First-principles data

compound  symmetry  system  method  calculated band gap [eV]
scandium tantalate  P4̄m2  at 4 GPa  PBE  2.56